Calculated properties

Task: estimate the PET-OMat-S (machine-learned potential) result for Hf2Zr4Ni3Pt3Ge6 [P-4m2].
Answer: E_f -0.86 eV/atom

Task: estimate the PBEsol result for orthorhombic AlGaInN5Sc2 [Imm2].
Answer: E_f -1.04 eV/atom

Task: estimate the PBE+D3(BJ) result for trigonal Al3AsPSb [P3m1].
Answer: E_f -0.30 eV/atom

Q: What does PET-MAD-S 1.6 (machine-learned potential) give for a nanosheet of rhombohedral AsBrTa [R3m] (1-layer-thick film) (remark: doubtful: it includes the strain energy of another functional's geometry)?
A: The E_f is -0.48 eV/atom.

Task: estimate the SCAN result for Y2Sc4AlN7 [Imm2] (remark: doubtful: it includes the strain energy of another functional's geometry).
Answer: E_f -1.92 eV/atom

Q: What does PBE+D3(BJ) give for Ru2Br3I3 [Amm2]?
A: The E_f is -0.45 eV/atom.

Q: What does MACE-MPA-0 (machine-learned potential) give for orthorhombic CoGe5Ni2Si [Imm2]?
A: The E_f is -0.20 eV/atom.

Task: estimate the PBEsol result for rhombohedral Ge5Si9 [R3m].
Answer: E_f 0.01 eV/atom

Q: What does WC give for Ga2LuScO6 [Cm] (remark: doubtful: it includes the strain energy of another functional's geometry)?
A: The E_f is -2.79 eV/atom.

Task: estimate the PET-MAD-S 1.6 (machine-learned potential) result for hexagonal N2WZr [P-6].
Answer: E_f -1.07 eV/atom

Task: estimate the PBE+D3(BJ) result for trigonal SSeTi [P3m1].
Answer: E_f -1.27 eV/atom

Q: What does PBE give for orthorhombic HfSe2Si2Zr [Imma] (remark: doubtful: it includes the strain energy of another functional's geometry)?
A: The E_f is -1.07 eV/atom.